Sr3AlAs3 (Cmce), As_{i} defect, growth conditions giving the lowest defect formation energy | r2SCAN+rVV10 with HSE06 band edges | formation energy with Fermi level at valence band top (charge -1): 2.89 eV
GST124 (R3m), Te_{Sb} defect, Wyckoff site 3a, x = 0, y = 0, z = 0.57 | r2SCAN+rVV10 with HSE06 band edges (remark: further charges may be stable) | transition level above valence band (+1/-1): 0.18 eV | transition level below conduction band (+1/-1): 0.22 eV
chalcopyrite cadmium germanium phosphide (I-42d), Ge_{i} defect, growth conditions giving the lowest defect formation energy | r2SCAN with HSE06 band edges (remark: further charges may be stable) | formation energy with Fermi level at valence band top (charge +3): 2.11 eV | formation energy with Fermi level at valence band top (charge +2): 1.84 eV | formation energy with Fermi level at valence band top (charge +1): 2.58 eV | formation energy with Fermi level at valence band top (charge 0): 3.39 eV
Lu6Ge4O17 (P2/c), (10-2) slab, terminated by O over half a plane of O and Lu, from the bulk band edges | r2SCAN meta-GGA | ionization energy: 6.95 eV